bare AlN(10-10), surface N atom (bonded to 2 Al, and to C of the adsorbate; 0.1 Å above the adsorbate-free surface's top heavy atom) beside intact adsorbed W(CO)6, coverage 1.08 per nm² by r2SCAN+rVV10 (remark: at best metastable, as a reacted form is lower; a bond of the surface opens) → length of the shortest nitrogen–aluminum bond 1.86 Å, longest N-Al bond distance 1.88 Å, N–C(ads) bond length 1.35 Å
gas-phase abstraction Rh(EtCp)(chd) + Br → Rh(cyclo[C(CHCH3)CHCHCHCH])(chd) + HBr, chd: 1,3-cyclohexadiene by transition-state theory with Eckart tunneling on ωB97M-V//ωB97X-D3(BJ) (remark: not checked against measurements; overstated, as the saddle lies below the reactants) → decadic logarithm of the reaction rate constant in cm³ per molecule per second at 100 °C in the high-pressure limit -11.7, decadic logarithm of the reaction rate constant in cm³ per molecule per second at 200 °C in the high-pressure limit -11.7, decadic logarithm of the reaction rate constant in cm³ per molecule per second at 300 °C in the high-pressure limit -11.8, decadic logarithm of the reaction rate constant in cm³ per molecule per second at 400 °C in the high-pressure limit -11.8
gaseous SiF3(StBu), name: (tert-butanethiolato)trifluorosilane by CCSD(T)//ωB97X-D3(BJ) (remark: not checked against measurements) → VIE 9.91 eV, first adiabatic ionization energy 9.46 eV, EA_ad (anion is a loosely bound fragment complex) 0.89 eV, vertical electron detachment energy of the weakly bound anionic fragment complex 3.68 eV
bilayer of GaSe-type GaInSe2 (Se-Ga-In-Se from the bottom) on GaSe-type GaInSe2 (Se-In-Ga-Se from the bottom) with its upper layer shifted 5/12 of the cell's long diagonal from AbbA AbbA stacking, sites lettered from the bottom, anions in capitals, AbbA BccB is at 1/3 by r2SCAN+rVV10 (remark: not checked against measurements) → relative stacking energy (AbbA BccB set to zero) 9.79 meV per unit cell, vertical distance between the nearest atomic planes of adjacent layers 3.305 Å, electrostatic potential jump from the vacuum below to the vacuum above -10.1 mV
monoclinic HfO2 (space group P21/c), F on O's site next to Ti on Hf's site, on the O site with 3 Hf neighbours at a mean 2.08 Å, net spin 0 μB at charge +1 and 1 μB at charge 0, in a metastable form at charge 0 by DD-r2SCAN + one-dimensional multiphonon theory with HSE06 coupling (remark: other routes probably dominate; depends on where the coupling is taken; such values missed their lab check badly, and real capture can be far faster) → direct multiphonon-emission cross section for conduction-band electron capture at room temperature, q = +1 4.5e-19 cm²
amorphous In-Zn oxide (In:Zn = 1:5), O atom (neighbours Zn at 1.91 Å (which has 4 O), In at 2.11 Å (5 O), In at 2.14 Å (5 O); 2.6 Å from the defect) at an O vacancy holding two H (charge 0; as two H on metals; the missing O was bonded to 4 Zn; nearest metals Zn at 1.7 Å, Zn at 2.0 Å, Zn at 2.1 Å, Zn at 2.6 Å and In at 3.1 Å) by r2SCAN ΔSCF (remark: not checked against measurements; a learned potential made the glass) → ΔBE(O 1s) relative to the O mean in the defect-free film 0.13 eV
wurtzite gallium nitride, Li_Ga-Mn_Ga pair, charge +1, spin 1/2, about Cs symmetry, nucleus: Ga with 4 N at 1.93 to 2.02 Å, 3.2 Å from the atom with the most spin, mean of 2 alike by r2SCAN on HSE06 geometries (remark: the ground state is unsure; may not be the lowest state of this charge; may be spin-contaminated) → C_Q(⁶⁹Ga) 20.7 MHz, N↑ − N↓ in the atom's Voronoi cell 0.009 electrons
diamond (carbon), Be_C-Be_C pair, energetically preferred configuration in each charge state by DD-r2SCAN → lowest principal elastic dipole moment at charge -1 and E_F = E_v (positive sign: defect expands the lattice) 3.8 eV, intermediate principal component of the defect elastic dipole in charge state -1, Fermi energy at the valence-band maximum, positive for a defect that expands the host 24.1 eV, largest principal value of the elastic dipole tensor in charge state -1 with the Fermi level at the VBM (positive for lattice expansion) 32.9 eV
adlayer of CH3 on Al/Cu-terminated θ-CuAl2(101), 1.41 nm² surface supercell by rev-vdW-DF2 (remark: not checked against measurements; at best metastable in rev-vdW-DF2) → coverage-averaged adsorption energy at 8.5/nm², per adsorbate, negative when stable -1.91 eV, coverage-averaged adsorption energy at 9.9/nm², per adsorbate, negative when stable -1.80 eV
bare Mo(110), band of the bend of SiH bonded to three Mo (the lower in wavenumber of 2 such; one mode per cell) at the reacting site after the step SiH3(NiPr2) → SiH3* + NiPr2*, 1.1 nm² cell by r2SCAN+rVV10 (remark: such values missed their lab check in r2SCAN+rVV10; the product may have lower forms) → harmonic normal-mode frequency 499 cm⁻¹, harmonic wavenumber after deuteration (H → D) 380 cm⁻¹
h-BN (space group P63/mmc), O on N's site next to O on N's site, at the measured lattice, charge +1, spin 1/2, about Cs symmetry, nucleus: N with 3 B at 1.42 to 1.46 Å, 2.89 Å from the atom with the most spin, mean of 2 alike by HSE06 → ¹⁴N A-tensor eigenvalue of smallest magnitude 0.03 MHz, intermediate-magnitude principal value of the ¹⁴N hyperfine tensor 0.35 MHz, largest-magnitude principal value of the ¹⁴N hyperfine tensor 0.51 MHz, core-polarization correction to the ¹⁴N Fermi-contact hyperfine coupling -0.09 MHz
amorphous 5:1:6 indium-gallium-zinc oxide, O atom (bonded to 1 Ga and 3 Zn at 1.86 to 2.11 Å), quenched structure 7, no defects by LAK on r2SCAN geometries (remark: such values missed their lab check; a learned potential made the glass) → nuclear quadrupole coupling constant C_Q of ¹⁷O -2.39 MHz
c-C(CH2CH3)CH(O)CHCHCH/Rh(100) by optB88-vdW//rev-vdW-DF2 (remark: the same calculation in rev-vdW-DF2 missed its lab check) → reaction energy to form it from the gases CH4, H2O and H2 5.16 eV
the aqueous cleavage of the In-O bond of InCl2(H2O)-OIn(OH)2(H2O) (a cluster model of In2O3) by F⁻, 3 further explicit waters, etchant at 1 mol/L, a path on which the metal first binds the new group by ωB97M-V/SMD//B3LYP-D4 (remark: this method missed its lab check; the metal has fewer neighbors than in many solids, so may react far more easily than its film; the metal may hold too few waters; ωB97M-V's barriers on metals are below measured ones; forms with a further bridge, which can be much lower, were left out) → gas-phase electronic energy component of the Gibbs free energy of activation at 25 °C 57.4 kJ/mol, continuum solvation contribution to the Gibbs energy of activation at 25 °C -15.3 kJ/mol, ZPE contribution to ΔG‡ at 25 °C -0.3 kJ/mol, thermal correction to ΔH‡ at 25 °C (ZPE not included) -1.0 kJ/mol, −TΔS‡ at 25 °C 0.8 kJ/mol
the reaction Ir(hfac)(CO)2* → Ir(CF3C(O)CC(CF3)O)(CO)2* + H* on Ir(111) precovered with 15.5 Zn per nm², 1.61 nm² cell, hfac: hexafluoroacetylacetonate by RPBE//rev-vdW-DF2 (remark: it binds differently on the clean surface) → TS energy shift, covered minus clean surface, gas-referenced 2.52 eV
CH3 adsorbed on Si-terminated IrSi(011) (axes b < a < c) precovered with 2.5 CH2CHCH2 per nm², 1.57 nm² surface supercell by r2SCAN+rVV10//rev-vdW-DF2 (remark: the same calculation in rev-vdW-DF2 missed its lab check on clean surfaces; the layer rearranges into a higher form than its reference, and a lower one may exist) → chemisorption or physisorption energy (negative if bound) -2.20 eV, ΔΔE_ads vs. clean surface (positive = weaker binding) 0.51 eV
oxidation of the Si-Si bond in the silicon cluster model SiHF2-SiH3 by aqueous H2O2/NH3, 3 more explicit waters, c(etchant) = 1 mol/L, etchant preassembled, oxidation in multiple steps by PBE0-D3(BJ)/SMD//B3LYP-D4 (remark: this method missed its lab check) → ΔG‡ at 25 °C (maximum rise in G from the reactants or any prior minimum) 32.0 kJ/mol, decadic logarithm of the Eyring–Polanyi rate per bond in s⁻¹ at 25 °C with the pre-formed etchant complex at 1 mol dm⁻³ 7.2
In-P cleavage by aqueous acetic acid in an In(OH)2(H2O)-PH2 cluster representing InP, 3 additional explicit water molecules, 1 M etchant, pathway in which the metal first binds the incoming group by PBE0-D3(BJ)/SMD//B3LYP-D4 (remark: this method missed its lab check; includes the metal's uptake of water; the metal may hold too few waters) → ΔG of INT3 vs. separated reactants (bond intact, new ligand other than H2O on the metal, 25 °C) 1.5 kJ/mol, Gibbs free energy of the fourth transition state (In-O bond cleavage) relative to the separated reactants at 25 °C 9.8 kJ/mol, fourth-intermediate Gibbs energy measured from the separated reactants, with the bond whole and a new group other than water on the metal, 25 °C 2.8 kJ/mol, relative free energy ΔG of the In–P bond-breaking transition state TS5 at 25 °C (separated reactants taken as zero) 9.6 kJ/mol, Gibbs free energy of the product complex relative to the separated reactants at 25 °C -1.8 kJ/mol
a parallel bilayer of GaSe-type InS on SnSe2 with its upper layer shifted 7/12 of the cell's long diagonal from AbC CaaC stacking, sites lettered from the bottom, anions in capitals, strained to a common lattice, AbC AbbA is at 1/3 by r2SCAN+rVV10 (remark: not checked against measurements) → energy relative to AbC AbbA stacking 9.28 meV per unit cell, vertical distance between the nearest atomic planes of adjacent layers 3.173 Å, electrostatic potential jump from the vacuum below to the vacuum above 0.7 mV
third TS of HF2⁻-induced Si–N bond scission in aqueous Si(NHSiH3)F2-NHSiH3 (a molecular model of silicon nitride), 3 further explicit waters, etchant at 1 mol/L, associative path; at this point: Si-O forms by B3LYP-D4/C-PCM → interatomic distance r(Si-N) for the bond to the departing group 1.895 Å, magnitude of the imaginary vibrational frequency 83 cm⁻¹, r(Si–O, forming) 2.758 Å, bond angle between the attacking and departing groups 71 deg
baddeleyite (zirconia), Al_Zr-C_O pair, charge +2, at a 3-fold site of O, C1 symmetry, local vibrational mode: the highest of 2, mainly a stretch of O-C by r2SCAN (remark: its lab check passed, but had no case like this) → ¹²C→¹³C isotope shift of the harmonic frequency for the defect's C atom -28.7 cm⁻¹, harmonic isotopic shift on replacing ¹⁶O with ¹⁸O at a site 1.34 Å from the defect's C -21.4 cm⁻¹
a single Nb adatom on bare Si(100), with buckled dimers (p(2×2)), unreacted with the surface by PBEsol (remark: the same calculation in r2SCAN+rVV10 missed its lab check; the intact adatom is only metastable; the program warned about an electronic state) → energy released on adsorbing a free atom from vacuum (positive if exothermic) 6.75 eV
the reaction AlH2(iPr-amd)* → AlH(iPr-amd)* + H* on Al-terminated NiAl(100), iPr-amd: N,N'-diisopropylacetamidinate by harmonic transition-state theory on r2SCAN+rVV10//rev-vdW-DF2 (remark: the same calculation in rev-vdW-DF2 missed its lab check on barriers; the barrier may be far too high, as the path may not begin at the reactant's lowest pose) → log₁₀ of the forward rate constant k_f (s⁻¹) at 200 °C 6.9, log₁₀ of the forward rate constant k_f (s⁻¹) at 300 °C 8.1, log₁₀ of the forward rate constant k_f (s⁻¹) at 400 °C 8.8, log₁₀(k_−1/s⁻¹), reverse step, per site with θ = 1 for each reacting adsorbate, T = 300 °C 6.7, base-10 logarithm of the reactive sticking coefficient at 300 °C 0.0
SiH3Cl* dissociation to SiH2Cl* + H* on the (110) face of Si-terminated Mo3Si carrying 3.7 N(CH3)2 per nm², 1.35 nm² surface supercell by r2SCAN+rVV10//rev-vdW-DF2 (remark: not checked against measurements; an adsorbed state may be short-lived; the layer rearranges into a higher form than its reference, and a lower one may exist; the search may have missed a lower arrangement of the layer) → reaction energy with each species adsorbed separately 0.27 eV
a Ga dangling bond (backed by three N) with added H near the interface of Si3N4 on the polar faces of GaN, 0.6 Å into the GaN from interface 1, the Ga face, (0001), of GaN against Si3N4 by HSE06 (remark: one site in one model) → net spin magnetic moment in charge state 0 0.00 μ_B
Cu (copper) (space group Fm-3m), platinum impurity atom on the (100) facet, (9 -1 1) vicinal slab, no reconstruction, steps ∥ [011], terraces 11.4 Å across, 1 Pt/7.6 Å of step, Pt-for-Cu substitution in the surface layer at mid-terrace by PBEsol (remark: converged only to about 0.04 eV) → change in work function (Φ − Φ_clean) 0.10 eV
first intermediate in the aqueous cleavage of the Si-N bond of Si(OSiH3)2(NH2)-NHSiH3 (a cluster model of silicon oxynitride) by HF with HCl, 3 further explicit waters, etchant at 1 mol/L, its parts already together, associative path; at this point: adduct by ωB97M-V/SMD//B3LYP-D4 → Wiberg bond index (WBI) for the Si-N bond to the departing group 0.80, intrinsic atomic orbital partial charge on the central silicon atom 1.83 e, leaving-nitrogen IAO charge -1.18 e, WBI of the newly formed Si–F bond 0.47
reaction Hf(cyclo[CCHCHCHCH])Cp(NH)* → HfCp(NH)* + cyclo[CCHCHCHCH]* on Hf/N-terminated HfN(100) by harmonic transition-state theory on r2SCAN+rVV10//rev-vdW-DF2 (remark: the same calculation in rev-vdW-DF2 missed its lab check on barriers) → log₁₀ of the forward rate constant k_f (s⁻¹) at 200 °C -0.7, log₁₀ of the forward rate constant k_f (s⁻¹) at 300 °C 1.6, log₁₀ of the forward rate constant k_f (s⁻¹) at 400 °C 3.2, log₁₀(k_−1/s⁻¹), reverse step, per site with θ = 1 for each reacting adsorbate, T = 300 °C 8.8
Nb4N3 (space group I4/mmm), dissolved Ir, rich limits set by the pure elements or spontaneous vacancies, ignoring other compounds by PBEsol on r2SCAN geometries (remark: the same calculation in r2SCAN missed its lab check; this route is in doubt) → Nb-rich equilibrium activation enthalpy of diffusion via V_Nb, with its most stable site as the zero of energy 5.27 eV, activation energy for Nb-vacancy-mediated diffusion at equilibrium under N-rich conditions, referenced to the most stable site 3.24 eV
interstitial H near the orthorhombic HfO2(100)/amorphous SiO2 interface, o-HfO2, d = 3.5 Å from interface 1, coordinated by 1 O for q = +1 and by 3 Hf for q = -1 by HSE06 (remark: one site in one model; this method missed its lab check) → CTL (+1/-1) relative to the o-HfO2 VBM 3.97 eV, ε(+1/-1) below the CBM of orthorhombic HfO2 2.06 eV, +1/-1 trap level above the valence band edge of amorphous SiO2 4.55 eV, thermodynamic transition level (+1/-1), energy below the conduction band minimum of amorphous SiO2 2.92 eV
P-for-Ni substitution at the Si-terminated NiSi2(111) ∥ Ti-terminated TiN(111) CSL interface, most compressed Ni site, solute density 1/0.88 nm⁻², coincidence cell 7:12, twist 10.9°, ε(TiN) = -2.8%, -2.8% by r2SCAN (remark: not checked against measurements; an idealized interface, with no sites tried inside the TiN) → segregation energy relative to a substitutional site in bulk NiSi2 (negative = favorable segregation) -0.57 eV
interstitial H in amorphous In-Ga-Mg oxide (In:Ga:Mg = 1:1:1), 154-atom sample no. 5, Fermi level at the conduction band minimum, against ½H2 by r2SCAN (remark: a learned potential made the glass; not checked against measurements) → site-minimum formation energy, charge +1 -1.24 eV, minimum formation energy across sites in the -1 charge state, excluding non-hydride configurations at -1 0.63 eV, formation energy at the energetically preferred site for a hydroxyl beside a pair of trapped electrons, net charge -1 0.10 eV